First-principles data

formula  symmetry  system  theory  result  lab value
La2Al3I12Cl3  #155  -  r²SCAN  density 2.47 g/cm³; cohesive energy 3.24 eV/atom  -
NaSrLuCl6  #146  -  GGA-PBE  density 2.96 g/cm³; energy above competing phases 19 meV/atom; cohesive energy 3.97 eV/atom  -
CaY2As2  #127  -  GGA-PBE  density 4.96 g/cm³; cohesive energy 4.42 eV/atom; states at Fermi level 0.23 per eV per atom  -
AcRhTe  #198  -  r²SCAN+rVV10  density 9.34 g/cm³; energy above competing phases 268 meV/atom; cohesive energy 5.06 eV/atom; states at Fermi level 0.13 per eV per atom  -
EuH2  #62  -  GGA-PBE  density 6.43 g/cm³; energy above competing phases -27 meV/atom; cohesive energy 2.74 eV/atom  -
Na2CdIrO4  #12  -  r²SCAN  density 7.24 g/cm³; energy above competing phases 23 meV/atom; cohesive energy 4.03 eV/atom  -
Na5(O2)3  #119  -  r²SCAN  density 2.50 g/cm³; energy above competing phases 65 meV/atom; cohesive energy 3.08 eV/atom; states at Fermi level 0.33 per eV per atom  -
RbEuO2  #166  -  r²SCAN  density 6.23 g/cm³; energy above competing phases -138 meV/atom; cohesive energy 4.66 eV/atom  -
Ca2RuH6  #225  -  GGA-PBE  density 3.31 g/cm³; energy above competing phases -230 meV/atom; cohesive energy 3.29 eV/atom  density 3.32 g/cm³ (fluorite-type metal lattice)
SrIn2O4  #227  -  r²SCAN+rVV10  density 6.02 g/cm³; energy above competing phases 81 meV/atom; cohesive energy 4.89 eV/atom  -
NaFeO2  #186  -  r²SCAN+U  density 4.29 g/cm³; energy above competing phases 34 meV/atom  NaFeO2 (phase not stated): density 4.05 g/cm³
VCoPt  #44  no spin  r²SCAN  density 13.25 g/cm³; cohesive energy 5.27 eV/atom; states at Fermi level 0.92 per eV per atom  -